Simulation summary

1. amorphous As2Se3, reaction As-As + H2 → As-H + H-As of one molecule with one As-As bond, at one 2.54 Å bond picked as typical, with the attacked As bonded to 2 Se and 1 As, and the leaving As to 2 Se and 1 As at angles of 86° and 96° to the bond, before the molecule comes: r²SCAN+rVV10 (remark: a learned potential made the glass) Bader charge of the attacked As 0.36 e, Bader charge of the leaving As 0.36 e